{"compound": "Al2Cd3La", "space_group": "P6/mmm", "method": "LDA", "density of states within about 0.2 eV of the Fermi level [states/eV per atom]": 0.526}
{"compound": "Nb3Te2", "space_group": "I4/mmm", "system": "+2% biaxial strain parallel to (001)", "method": "r2SCAN+rVV10", "density of states within about 0.2 eV of the Fermi level [states/eV per atom]": 0.508}
{"compound": "MoGeO2", "space_group": "R-3m", "system": "-3% uniaxial strain along [11-20], other dimensions held", "method": "r²SCAN", "remark": "doubtful", "density of states within about 0.2 eV of the Fermi level [states/eV per atom]": 0.315, "energy relative to the unstrained cell [meV/atom]": 8.873}
{"compound": "Mo2WNb2", "space_group": "I4/mmm", "method": "PBEsol+SOC", "density of states within about 0.2 eV of the Fermi level [states/eV per atom]": 0.539}
{"compound": "NbZrSc2Ge2", "space_group": "P-4m2", "method": "MVS", "density of states within about 0.2 eV of the Fermi level [states/eV per atom]": 0.699}
{"compound": "Cu5Ag", "space_group": "P-62m", "system": "constrained to the AgZn5 lattice", "method": "PBEsol", "density of states within about 0.2 eV of the Fermi level [states/eV per atom]": 0.334}
{"compound": "CuIrSr2N2", "space_group": "Pmmm", "method": "EV93", "density of states within about 0.2 eV of the Fermi level [states/eV per atom]": 0.290}
{"compound": "Y4AsBiSb2", "space_group": "Cmmm", "system": "-2.4% biaxial strain parallel to (001)", "method": "optB88-vdW", "density of states within about 0.2 eV of the Fermi level [states/eV per atom]": 0.149, "energy relative to the unstrained cell [meV/atom]": 13.95, "mean in-plane stress, positive in tension [GPa]": -3.297}
{"compound": "InNb2B2", "space_group": "Cmmm", "method": "HSE06", "density of states within about 0.2 eV of the Fermi level [states/eV per atom]": 0.488, "shear modulus (Hill average) [GPa]": 88.47, "Young's modulus (Hill average) [GPa]": 224.7, "Poisson's ratio (Hill average)": 0.270, "longitudinal speed of sound in a polycrystal [km/s]": 5.993, "transverse speed of sound in a polycrystal [km/s]": 3.365}
{"compound": "Cu3Zr3SiGe2", "space_group": "P-62m", "method": "LDA", "density of states within about 0.2 eV of the Fermi level [states/eV per atom]": 0.513}
{"compound": "PbO2", "space_group": "I41/amd", "method": "PBEsol", "density of states within about 0.2 eV of the Fermi level [states/eV per atom]": 0.517, "energy relative to the Pnnm structure [meV/atom]": 63.35}
{"compound": "SrCdIn2Sn", "space_group": "I4mm", "method": "r²SCAN", "density of states within about 0.2 eV of the Fermi level [states/eV per atom]": 0.277, "Drude plasma energy (mean over directions) [eV]": 3.489, "Drude plasma energy (in the basal plane) [eV]": 3.908, "Drude plasma energy (along c) [eV]": 2.447, "resistivity times mean free path, ρλ (mean over directions) [10⁻¹⁶ Ω m²]": 32.57, "resistivity times mean free path, ρλ (in the basal plane) [10⁻¹⁶ Ω m²]": 26.94}
{"compound": "Hf2B", "space_group": "R-3m", "method": "PBEsol", "density of states within about 0.2 eV of the Fermi level [states/eV per atom]": 0.520}
{"compound": "Pb5C4Ge", "space_group": "I-4m2", "system": "ε_biax = +1% in the (001) plane, all other strains zero", "method": "rev-vdW-DF2", "density of states within about 0.2 eV of the Fermi level [states/eV per atom]": 0.152}
{"compound": "Ta6C3N", "space_group": "R3", "method": "r²SCAN", "density of states within about 0.2 eV of the Fermi level [states/eV per atom]": 0.431}
{"compound": "FeMnNb4Ta4", "space_group": "Cmmm", "system": "[010] axis strained uniaxially by +2.4%", "method": "r²SCAN", "density of states within about 0.2 eV of the Fermi level [states/eV per atom]": 0.683, "uniaxial stress, positive in tension [GPa]": 5.138}
{"compound": "SnPtCa2", "space_group": "P4/mmm", "method": "BLYP", "remark": "doubtful", "density of states within about 0.2 eV of the Fermi level [states/eV per atom]": 0.331, "mean Fermi velocity [10⁵ m/s]": 8.479}
{"compound": "Al4BNSb4", "space_group": "R3m", "method": "HSE06", "density of states within about 0.2 eV of the Fermi level [states/eV per atom]": 0.080}
{"compound": "AgRb2Br3Cl", "space_group": "Amm2", "method": "HSE06", "density of states within about 0.2 eV of the Fermi level [states/eV per atom]": 0.462}
{"compound": "Ti4W", "space_group": "C2/m", "system": "constrained to the WMo4 lattice", "method": "OFR2", "density of states within about 0.2 eV of the Fermi level [states/eV per atom]": 1.332}
{"compound": "ZrHf2CN2", "space_group": "P3m1", "method": "BLYP", "density of states within about 0.2 eV of the Fermi level [states/eV per atom]": 0.279}
{"compound": "Pt3SSe2Te3", "space_group": "P3m1", "system": "uniaxial [1-100] strain of +3%, laterally clamped", "method": "MS1", "density of states within about 0.2 eV of the Fermi level [states/eV per atom]": 0.304}
{"compound": "In2Ni", "space_group": "Fm-3m", "system": "constrained to the AuIn2 lattice", "method": "r²SCAN", "density of states within about 0.2 eV of the Fermi level [states/eV per atom]": 0.539, "mean Fermi velocity [10⁵ m/s]": 8.459, "largest spin moment on one atom [μB]": 0.000, "Drude plasma energy (mean over directions) [eV]": 6.591, "resistivity times mean free path, ρλ (mean over directions) [10⁻¹⁶ Ω m²]": 9.949}
{"compound": "SnTiCu", "space_group": "P63mc", "method": "HISS", "density of states within about 0.2 eV of the Fermi level [states/eV per atom]": 0.341}
{"compound": "Ir2CoNi", "space_group": "C2/m", "system": "-0.75% uniaxial strain along [100]", "method": "BLYP", "density of states within about 0.2 eV of the Fermi level [states/eV per atom]": 1.398, "mean Fermi velocity [10⁵ m/s]": 3.303, "spin polarisation near the Fermi level [%]": -15.13, "largest spin moment on one atom [μB]": 1.544}
{"compound": "Au4Lu", "space_group": "I4/mmm", "system": "constrained to the LaAu4 lattice", "method": "HSE06", "density of states within about 0.2 eV of the Fermi level [states/eV per atom]": 0.384}
{"compound": "W2RuAl", "space_group": "Cmmm", "method": "HISS", "density of states within about 0.2 eV of the Fermi level [states/eV per atom]": 0.503}
{"compound": "Cd3Pt4Cu", "space_group": "I4/mmm", "method": "BEEF-vdW", "density of states within about 0.2 eV of the Fermi level [states/eV per atom]": 0.321}
{"compound": "Y2Pt2Zn", "space_group": "Immm", "method": "HSE03", "density of states within about 0.2 eV of the Fermi level [states/eV per atom]": 0.557}
{"compound": "Ga3AlLa4", "space_group": "Cm", "system": "+2% biaxial strain parallel to (001)", "method": "HSE06", "density of states within about 0.2 eV of the Fermi level [states/eV per atom]": 0.662, "energy relative to the unstrained cell [meV/atom]": 6.305, "mean in-plane stress, positive in tension [GPa]": 1.739}
{"compound": "Cu3Ag5", "space_group": "P4/mmm", "method": "r2SCAN+D4", "density of states within about 0.2 eV of the Fermi level [states/eV per atom]": 0.263}
{"compound": "Mo5W2Zr", "space_group": "I4/mmm", "method": "r²SCAN", "density of states within about 0.2 eV of the Fermi level [states/eV per atom]": 0.507}